{"compound": "laitakarite (Bi4Se3)", "system": "(10-10) plane strained biaxially by +2%", "method": "HSE06+D3(BJ)", "energy relative to the unstrained structure [meV atom⁻¹]": 5.014, "⟨σ_∥⟩ (tension positive) [GPa]": 1.195}
{"compound": "rhombohedral Ta3WO6", "space_group": "R3, No. 146", "method": "TM", "remark": "doubtful: it includes the strain energy of another functional's geometry", "formation energy [eV per atom]": -1.94}
{"compound": "tetragonal BaYFeNiO5", "space_group": "P4mm, No. 99", "method": "HSE06", "remark": "doubtful", "theoretical band gap [eV]": 0.30}
{"compound": "monoclinic FeCoPd4Cu10", "space_group": "C2/m, No. 12", "system": "in the FeCoPd4Ni10 lattice", "method": "PBEsol", "net spin moment [μ_B/atom]": 0.27}